## AuCsGeS₄ (P4₂/mnm), (113)-oriented surface
r2SCAN results
remark: perhaps lowered by a distortion
γ_surf: 0.25 J m⁻²

## BiCoO3 (Pnma), (021) surface, no spin
r2SCAN results
remark: perhaps lowered by a distortion
γ_surf: 1.19 J m⁻²

## V₄BaO₆ (P4/mmm), (001)-oriented surface
r2SCAN results
remark: perhaps lowered by a distortion
γ_surf: 2.40 J m⁻²

## BaYCuFeO5 (P4/nmm), (001) surface
r2SCAN+U results
remark: may be polar
γ_surf: 1.03 J m⁻²

## rhodium sesquisulfide (Rh₂S₃) (R3̄c), (011̄2)-oriented surface
r2SCAN results
γ_surf: 0.84 J m⁻²

## Os₃Zr₃Si₂B (P6̄2m), (202̄1)-oriented surface
r2SCAN results
γ_surf: 2.45 J m⁻²

## RuFeNi₂O₆ (R3), (011̄2)-oriented surface
r2SCAN+U results
remark: may be polar
γ_surf: 1.34 J m⁻²

## Al₂₀Mo₂La (Fd3̄m), (111)-oriented surface
r2SCAN results
γ_surf: 1.02 J m⁻²

## Al₁₁Ni₁₂Si (P3), (022̄1)-oriented surface, no spin
r2SCAN results
γ_surf: 2.25 J m⁻²

## LiAsSe2 (Cc), (010) surface
r2SCAN+rVV10 results
γ_surf: 0.33 J m⁻²

## antimony(III,V) oxide (SbO₂) (C2), (010)-oriented surface
r2SCAN results
remark: may be polar
γ_surf: 0.55 J m⁻²

## RhV (I4₁/amd), (112)-oriented surface
r2SCAN results
γ_surf: 2.24 J m⁻²

## IrNi (R3̄m), (011̄5)-oriented surface
r2SCAN results
γ_surf: 2.61 J m⁻²

## ZnLa₂O₂ (I4/mmm), (103)-oriented surface
r2SCAN results
γ_surf: 0.65 J m⁻²

## MnTa (Pm3̄m), (211)-oriented surface, no spin
r2SCAN results
γ_surf: 3.59 J m⁻²

## Fe9Si (R-3m), (11-23) surface
r2SCAN results
γ_surf: 2.55 J m⁻²

## Al₂Ru₃Cr (P3̄m1), (101̄0)-oriented surface
r2SCAN results
γ_surf: 2.69 J m⁻²

## CrMn₂S₃ (Ibam), (100)-oriented surface
r2SCAN results
remark: may be polar
γ_surf: 0.74 J m⁻²

## AgAlTe2 (Pmc21), (010) surface
r2SCAN results
γ_surf: 0.15 J m⁻²

## LiMo4Co5Ge5 (I-4), (110) surface, no spin
r2SCAN+rVV10 results
γ_surf: 2.58 J m⁻²

## TlMnAs (P4/nmm), (001)-oriented surface
r2SCAN results
γ_surf: 0.09 J m⁻²

## TcRe₂O₇ (I4̄m2), (100)-oriented surface
r2SCAN results
γ_surf: 1.03 J m⁻²

## orthorhombic magnesium silicon nitride, (100)-oriented surface
r2SCAN results
γ_surf: 2.10 J m⁻²

## PaBiO₄ (R3̄m), (101̄1)-oriented surface
r2SCAN results
γ_surf: 0.78 J m⁻²